Formula  System  Method  Remark  Ti 2p3/2 chemical shift referenced to the substrate's own Ti 2p3/2 line [eV]
bare rutile TiO2(110)  surface Ti atom (bonded to 5 O, and to O of the adsorbate; 1.2 Å below the adsorbate-free surface's top heavy atom) beside the adsorbed product of the step MoO2Cl2 → MoO2Cl* + Cl*, coverage 0.87 per nm²  PBEsol ΔSCF on r²SCAN+rVV10 geometries  its lab check passed, but had no case like this; the product may have lower forms; less sure for a transition metal in a compound  0.23
clean TiN(100)  surface Ti atom (bonded to 5 N, and to O of the adsorbate; 0.2 Å above the adsorbate-free surface's top heavy atom) beside intact adsorbed OH, coverage = 0.86/nm2  PBEsol ΔSCF on r²SCAN+rVV10 geometries  its lab check passed, but had no case like this  0.73
bare (001) surface of C54-TiSi2  surface Ti atom (bonded to 8 Si, and to In of the adsorbate; 0.1 Å below the adsorbate-free surface's top heavy atom) beside reacted InMe3 (split into C2H6In (on Si and Ti) and CH3 (on Si)), coverage = 0.64/nm2  RPBE ΔSCF on r²SCAN+rVV10 geometries  its lab check passed, but had no case like this; the thin slab distorts; the surface is metastable, as it has a lower form; other products may be lower  0.44